| compound | space group | case | experimental value | theory | remark | result |
|---|---|---|---|---|---|---|
| Mn$_{15}$Co | Cmmm | - | - | r2SCAN | doubtful | DOS within ~0.4 eV of E$_{F}$ 0.650 states/eV per atom; spin polarization near the Fermi level -68.20 %; largest local magnetic moment (spin contribution) 4.035 Bohr magnetons |
| S (sulphur) | P3$_{2}$21 | +4.5% biaxial strain in the (11-20) plane, other dimensions held | unstrained S (native sulfur, Fddd): band gap 2.6 eV (approximate) | B3LYP | - | calculated band gap 3.2 eV |
| C15 HfW$_{2}$ | Fd-3m | - | - | PET-MAD-S 1.6 (machine-learned potential) | - | longitudinal acoustic velocity (polycrystalline average) 4.288 km s⁻¹; v$_{t}$ (polycrystal) 2.454 km s⁻¹; Debye temperature (elastic) 308.0 K |
| GeCrF$_{6}$ | R-3 | - | - | PBEsol | without LO-TO splitting | highest-frequency Γ mode without LO–TO splitting 495 1/cm |
| NiOBr | Pmmn | on the lattice of TiOBr | - | r2SCAN+rVV10 | - | average nearest-neighbor distance 2.164 Å; Ni-site bond length averaged over the 4 nearest neighbours 2.037 Å |
| Pt$_{5}$PbP | P4/mmm | - | - | GAM | - | elastic tensor component C$_{33}$ 250.3 GPa; elastic tensor component C$_{44}$ 36.74 GPa; Hill-averaged Poisson ratio 0.351; longitudinal acoustic velocity (polycrystalline average) 3.682 km s⁻¹; v$_{t}$ (polycrystal) 1.766 km s⁻¹; Debye temperature (elastic) 231.7 K |
| TiCdMg$_{2}$ | P4/mmm | - | - | BEEF-vdW | - | formation energy from the elements 0.1 eV per atom |
| C$_{3}$H$_{9}$ClSi | P2$_{1}$/m | at 1.5 GPa | - | rVV10 | - | CBM effective mass 0.56 m_e |
| Ba$_{3}$Ag$_{3}$AuIn$_{2}$ | Cm | -0.5% biaxial strain in the (100) plane | - | PET-OMat-S (machine-learned potential) | - | volume 31 Å3/atom |
| BaLaNaS$_{3}$ | Cmcm | - | - | MACE-MPA-0 (machine-learned potential) | - | lowest zone-centre optic mode frequency (negative when imaginary) 13.23 1/cm |
| HfNiGa | P-62m | -3% biaxial strain in the (0001) plane | - | r2SCAN | - | DOS within ~0.2 eV of E$_{F}$ 0.439 states/eV per atom; strain energy E$_{s}$ 11.21 meV per atom; average in-plane stress (tensile positive) -2.185 GPa |
| ZrCo$_{6}$Pb$_{4}$Si$_{2}$ | P-6m2 | - | - | LDA | - | DOS within ~0.4 eV of E$_{F}$ 0.969 states/eV per atom |